r²SCAN on HSE06 geometries gives La on Hf's site next to Zr on Hf's site in monoclinic HfO2 (P21/c) (charge 0, spin 1/2, about C1 symmetry, nucleus: Hf with 7 O at 2.02 to 2.29 Å, 3.89 Å from the atom with the most spin) (remark: the isotropic part lacks core polarization) an A_iso(¹⁷⁷Hf) of 1.41 MHz and a dipolar ¹⁷⁷Hf hyperfine coupling constant T (A∥ = a_iso + 2T) of 3.24 MHz.